formula	system	method	remark	result
bare m-HfO₂(001) surface	ordered monolayer of the thiol C10H5F17S (R-SH → RS* + H*, R = 1H,1H,2H,2H-perfluorodecyl, H* on a surface anion), 1.9 molecules per nm², 1 per cell	optB88-vdW on rev-vdW-DF2 geometries	not checked against measurements	reaction energy per molecule relative to the uncoated surface and gas-phase molecules (negative = favorable) -2.86 eV
V_Te point defect in a suspended 2H-MoTe₂ monolayer	-	HSE	the defect holds the carrier little better than the perfect sheet does; such values missed their lab check	double acceptor level (−1/−2) above Ev 1.87 eV; double acceptor level (−1/−2) below Ec -0.30 eV; position of the -1/-2 defect transition level relative to E_vac -3.34 eV
gallium arsenide (GaAs)	S atom occupying an As lattice site, charge +1	r²SCAN	such values missed their lab check, which had only other elements; one k-point can split like atoms by about 0.3 eV	Ga 2p ΔBE (initial state, defective minus perfect crystal, 4-atom average at 2.5 Å from the defect center) 0.72 eV
F-terminated amorphous SiO₂ (4.1 F nm⁻²)	surface Si atom (bonded to F and 3 O; 1.6 Å below the surface's top heavy atom; one of 4 alike)	HSE06 ΔSCF on r²SCAN+rVV10 geometries	its lab check passed, but had no case like this; one small patch, and a learned potential made the glass; the surface is metastable, as it has a lower form	silicon 2p3/2 ionisation energy referred to the vacuum level and calibrated against one measured line 109.85 eV; Si 2p3/2 CLS relative to the substrate component 0.29 eV